First-principles data

At the DFT-PBEsol level, rhombohedral CuCs₅As₂ (R-3m) shows a lowest zone-center optical phonon frequency (negative if imaginary) of 30.07 cm⁻¹.